With DFT (r2SCAN), we obtain for IrAl (CsCl prototype), Σ3 (112)[1-10] symmetric tilt grain boundary, Sn on Al site (solute at the most compressed Al site of the GB, 1 atom per 0.88 nm²) (remark: not checked against measurements) an E_seg vs. substitutional solute in bulk IrAl (E_seg < 0: segregation favored) of -0.41 eV.
With DFT (r2SCAN), we obtain for IrAl(110)/SiO2(0001) coincidence interface (α-quartz, O-terminated), Si on Ir site (areal solute density 1/1.27 nm⁻², commensurate 10:6 surface cells, θ = 0°, ε(SiO2) = 1.4%, -0.6%) (remark: not checked against measurements; an idealized interface, with no sites tried inside the SiO2; the partner has distorted; the host has moments that may be an artifact) an impurity segregation energy at the most favourable site with respect to a substitutional lattice site in bulk IrAl (negative = exothermic) of -6.11 eV.